According to mBJ, a neutral Te-on-Zn antisite in HgZnSeTe (space group R3m) (28-atom cell) has a theoretical widest gap near the Fermi level of 0.902 eV and a theoretical gap between filled and empty levels of 0.902 eV.

According to revTPSS, TaWMoN3 (space group P3m1, No. 156) has a density of states within about 0.4 eV of the Fermi level of 0.465 states/eV per atom.